Simulation summary

## CdSnAsSb [I212121], neutral Sb interstitial, 32-atom cell, from the pure elements
r2SCAN results
ΔEf: 2.80 eV

## orthorhombic CaPd3Bi [#74], neutral Bi_Ca, 30-atom supercell, referenced to the pure elements
PET-OMat-S (machine-learned potential) results
ΔEf: 1.59 eV

## orthorhombic Mn2PAs [#31], neutral P_Mn (site 2 of 2), 32-atom supercell, referenced to the pure elements
PBEsol results
ΔEf: 2.29 eV

## monoclinic CaSe2O5 [#15], neutral v_O (site 3 of 3), 32-atom supercell, referenced to the pure elements
PBEsol results
ΔEf: 2.39 eV

## hexagonal Ni7B3 [#186], neutral v_B, Ni-rich limit, 40-atom supercell
optPBE-vdW results
remark: doubtful: it includes the strain energy of another functional's geometry
ΔEf: 0.04 eV

## trigonal InAl2As2Sb [#156], neutral v_Sb (next to 1 Al and 3 In), 48-atom supercell, referenced to the pure elements
SCAN+rVV10 results
remark: doubtful: it includes the strain energy of another functional's geometry
ΔEf: 0.83 eV

## monoclinic Ta3MoAs4P4 [#8], neutral v_Ta (next to 5 As, 3 P and 3 Ta), 36-atom supercell, referenced to the pure elements
r²SCAN+SOC results
remark: doubtful: it includes the strain energy of another functional's geometry
ΔEf: 4.73 eV

## monoclinic Ge7Si5 [#6], neutral Si_i, Ge-rich limit, 24-atom supercell
optB86b-vdW results
remark: doubtful: it includes the strain energy of another functional's geometry
ΔEf: 3.65 eV

## trigonal Ni5AgIn9 [#157], neutral v_In (next to 1 Ag, 6 In and 5 Ni), 30-atom supercell, referenced to the pure elements
SOGGA results
remark: doubtful: it includes the strain energy of another functional's geometry
ΔEf: 2.01 eV

## trigonal Pb2Sn4S3Se3 [#156], neutral S_Sn (site 4 of 4), 36-atom supercell, referenced to the pure elements
PBEsol results
ΔEf: 1.85 eV

## orthorhombic CdZn2SeTe2 [#21], neutral Se_Te, 24-atom supercell, referenced to the pure elements
PBEsol results
ΔEf: -0.42 eV

## Zn3Ga2Se6 [R3], neutral Ga vacancy (site 2 of 2), 44-atom cell, from the pure elements
MACE-MPA-0 (machine-learned potential) results
ΔEf: 3.59 eV